| compound | case | functional | d_min(Sr) at the lowest-energy domain-wall site [Å] | AIM charge of Sr (Bader partitioning) at its optimal site at the domain wall [e] | smallest Sr bond length, lower-energy domain [Å] | net atomic charge of Sr from Bader analysis, preferred domain [e] |
|---|---|---|---|---|---|---|
| substitutional strontium at the Hf site in the 180° polarization domain wall lying on (010) in Pca2_1 HfO₂ | sign-flipped tetragonal distortion, zero polar-layer shift, Pbca-like at the wall, q = -2, defect at x = 0, y = 0, z = 0 of the nonpolar parent cell, areal density 1/(106 Å²) on the wall | r2SCAN+rVV10 | 2.26 | 1.58 | 2.25 | 1.58 |